First-principles data

We ran rev-vdW-DF2//r2SCAN+rVV10 on the reaction RuO4 → RuO4* (between the inhibitors) at a full inhibitor layer of 1-hexyne (bound by BuCCH → C6H9* + ½ H2; 5.6 per nm²) on bare TiN(100) (1.78 nm² cell) (remark: not checked against measurements; other bonds change too; the inhibitors move aside, over an unknown barrier) and found that its ΔE_rxn (separated reactants → adsorbed products) is -4.67 eV.
We ran ωB97M-V//r2SCAN+rVV10 on the reaction HfCl4 → HfCl3* + Cl* at a full inhibitor layer of butyl(dimethylamino)dimethylsilane (bound by SiMe2(nBu)(NMe2) + H* → SiC6H15* + C2H7N; 2.5 per nm²), less one molecule per cell, on a-HfO₂ with a surface OH coverage of 6.7 per nm² (1.19 nm² cell) (remark: not checked against measurements; one patch of a glass that a learned potential made) and found that its ΔE_rxn (separated reactants → adsorbed products) is -1.47 eV.
When hydridodimethylaluminium adsorbed on a full inhibitor layer of (dimethylamino)trimethylsilane (bound by SiMe3(NMe2) + H* → SiC3H9* + C2H7N; 2.8 per nm²) on a-SiO₂ with a surface OH coverage of 4.1 per nm² (1.45 nm² cell) is calculated with ωB97M-V//r2SCAN+rVV10 (remark: not checked against measurements; one patch of a glass that a learned potential made; the slab has a lower form), the ΔE_ads for the molecularly adsorbed state (negative = stable) is -0.92 eV.